the reaction Mo(CH2CHCH2)Cp(CO)2* → MoCp(CO)2* + CH2CHCH2* on Mo(110) precovered with 1.1 (Cp) per nm², 1.75 nm² cell | rev-vdW-DF2 (remark: this method missed its lab check on clean surfaces' barriers; it may split as it lands; the saddle has no imaginary mode on a rigid slab) | activation barrier from the adsorbed reactant: 0.09 eV
reaction Ru(dmpd)* → Ru* + dmpd* on Ru(10-15), dmpd: 2,4-dimethylpentadienyl | rev-vdW-DF2 (remark: this method missed its lab check; an earlier saddle may be higher) | activation barrier from the adsorbed reactant: 0.26 eV